SF$_6$ adsorbed on the clean In$_{0.5}$Ga$_{0.5}$As(110) surface, not dissociated, surface concentration 0.69E14 cm-2 by r2SCAN+rVV10 (remark: the alloy is an ordered stand-in; at best metastable, as a reacted form is lower in r2SCAN+rVV10) -> net Bader charge on the adsorbate -0.06 e, vacuum level shift on adsorption -0.16 eV
the reaction HfBr2* → HfBr* + Br* on Hf/N-terminated HfN(100) by harmonic transition-state theory on optB88-vdW//rev-vdW-DF2 (remark: the same calculation in rev-vdW-DF2 missed its lab check on barriers) -> log10 of the forward rate constant in s⁻¹ (200 °C) 1.4, log10 of the forward rate constant in s⁻¹ (300 °C) 3.4, log10 of the forward rate constant in s⁻¹ (400 °C) 4.7, log10 of the backward rate constant in s⁻¹ (300 °C, per site at unit coverages) 9.9
wurtzite aluminum nitride, Cr$_\text{Al}$, uncharged, 3 unpaired e⁻ by DFT (PBEsol) (remark: from a small supercell, whose images affect the defect strongly) -> distance from Cr to N (the 2 nearest N) 1.94 Å, distance from Cr to N (the 3rd nearest N) 1.95 Å, distance from Cr to N (the 4th nearest N) 1.95 Å
β-Si$_3$N$_4$(10$\bar{1}$0) (bare, then 2 N exchanged for 3 O, 3.0/nm²), recoil ejection of Si from the surface, kick along the outward normal to Si, 2 Si-N and 2 Si-O bonds to the surface, 0.88 Å below the highest atom, 1.32 nm² cell at 0 K, one trajectory at 21.42 eV recoil by r2SCAN molecular dynamics -> gain in potential energy (at 4.55 fs) 3.08 eV, gain in potential energy (at 9.68 fs) 6.05 eV, gain in potential energy (at 14.29 fs) 6.95 eV, gain in potential energy (at 20.15 fs) 8.76 eV, gain in potential energy (at 26.53 fs) 11.07 eV, gain in potential energy (at 32.64 fs) 12.89 eV
zirconium silicate (ZrSiO$_4$) (space group #141), V$_\text{O}$-N$_\text{O}$ complex, most stable configuration on the diffusion path by DFT (PBEsol) (remark: a rival form or path lies close; not checked against measurements) -> lowest principal value of the elastic dipole (positive if it expands the crystal) (charge -1, Fermi level at the valence band top) -3.5 eV, middle principal value of the elastic dipole (positive if it expands the crystal) (charge -1, Fermi level at the valence band top) -0.1 eV, highest principal value of the elastic dipole (positive if it expands the crystal) (charge -1, Fermi level at the valence band top) 0.4 eV
Ta(110) with 7.3 F per nm² on its terrace, etch step *TaOF2 + *F → TaOF3(g) (the Ta is an adatom, and takes F from the terrace), 1.23 nm² cell by r2SCAN+rVV10 (remark: the saddle may be that of another motion) -> zero-point correction to the activation barrier -0.01 eV
gas-phase ion-pair formation e⁻ + Y(NMe2)2(OH) → Y(NMe2)(OH)⁺ + NMe2⁻ + e⁻ by CCSD(T)//ωB97X-D3(BJ) (remark: not checked against measurements) -> thermochemical threshold energy at 0 K 8.46 eV
the gas-phase ligand exchange NiCp(NO) + AlH3 → NiH(NO) + AlH2Cp by r2SCAN-D4//ωB97X-D3(BJ) (remark: not checked against measurements; spin-contaminated) -> reaction enthalpy at 298 K 154.6 kJ/mol
the reaction SiH3Cl* → SiH3* + Cl* on Si-terminated CoSi2(111) precovered with 9.9 Cl per nm², 1.12 nm² cell by harmonic transition-state theory on r2SCAN+rVV10//rev-vdW-DF2 (remark: the same calculation in rev-vdW-DF2 missed its lab check on clean surfaces' barriers; the layer has a lower arrangement that the search missed; the saddle has no imaginary mode on a rigid slab; the layer rearranges into a higher form than its reference, and a lower one may exist; may include a further rebuilding of the surface; DFT didn't follow the whole path) -> log10 of the reaction probability per collision from the gas (300 °C, if the layer doesn't block it) -32.4
amorphous ternary oxide containing indium and gallium in a mole ratio of 1 to 2, In atom (bonded to 4 O; to 5 O without the defect; 2.86 Å from the defect) at an O vacancy holding two H (charge 0; as two H on metals; the missing O was bonded to 2 In and 1 Ga; nearest metals Ga at 1.9 Å, Ga at 2.7 Å, In at 2.9 Å, Ga at 3.2 Å and In at 3.3 Å) by r2SCAN meta-GGA (remark: such values missed their lab check, which had only other elements; a learned potential made the glass) -> quadrupole coupling C_Q of ¹¹⁵In -180 MHz, field-gradient asymmetry η 0.64
Si(OCH$_3$)$_2$(OH)$_2$ + H$_2$O → Si(OCH$_3$)(OH)$_3$ + CH$_3$OH TS (protolysis, gas phase), reaction path with spin multiplicity 1 by ωB97X-D3(BJ) -> Si-O distance (breaking bond) 1.82 Å, Si-O Mayer bond order (breaking bond) 0.71, H-O distance (breaking bond) 1.31 Å, H-O Mayer bond order (breaking bond) 0.38, Si-O distance (forming bond) 1.90 Å, Si-O Mayer bond order (forming bond) 0.81
β-Ga2O3 (space group C2/m), S on O's site next to a vacancy of O, on the O site with 3 Ga neighbours at a mean 1.91 Å and the O site with 3 Ga neighbours at a mean 1.91 Å, net spin 0 μB at charge +2 and 1 μB at charge +1, in a metastable form at charge +2 by r2SCAN meta-GGA (remark: one charge is never the lowest (negative U); from an extrapolated curve; such values missed their lab check) -> relaxation energy (charge +1, from the geometry of charge +2) 1.71 eV
IrSi (space group Pnma), F migration by the interstitial mechanism, at rest F takes a site of Si and pushes that atom out by r2SCAN+rVV10 on rescaled r2SCAN geometries (remark: not checked against measurements; the barrier along one axis is at rougher settings; one hop wasn't confirmed by a DFT saddle, so a barrier may be higher) -> migration barrier for diffusion along [010] (without zero-point energy) 0.47 eV, migration barrier for diffusion along [010] (with zero-point energy from r2SCAN) 0.45 eV
H$_3$PO$_4$-mediated Cd–S bond scission in the CdS model cluster Cd(OH)(H$_2$O)$_2$-SH in water, 3 additional explicit waters, etchant concentration 1 mol L⁻¹, via initial coordination of the entering ligand to the metal, not the lowest route located by ωB97M-V/SMD//B3LYP-D4 (remark: this method missed its lab check; the metal has fewer neighbors than in many solids, so may react far more easily than its film; the metal may hold too few waters; ωB97M-V's barriers on metals are below measured ones) -> Gibbs energy barrier at 25 °C (largest rise from the reactants or any minimum reached first) 56.8 kJ/mol
Al$_3$Hf (space group #139), freestanding (112) thin film (t = 0.7 nm), D022 structure, 3 atomic planes, 300 K, transport direction [11$\bar{1}$] by r2SCAN meta-GGA (remark: not checked against measurements) -> ballistic conductance per width 3.91 G₀/nm, ballistic conductance per cross-sectional area 0.430 ×10¹⁵ S/m², ratio to the bulk's ballistic conductance per area 0.886, ratio to the bulk's conductivity (at the same constant relaxation time) 0.469
RhCl2 on Rh(211) with 3.7 preadsorbed P atoms per nm², 1.07 nm² surface supercell by optB88-vdW//rev-vdW-DF2 (remark: the same calculation in rev-vdW-DF2 missed its lab check on clean surfaces) -> formation energy (against Rh(s), HCl(g) and H2(g)) -1.69 eV, change in adsorption energy from the clean surface (positive if weaker) 0.79 eV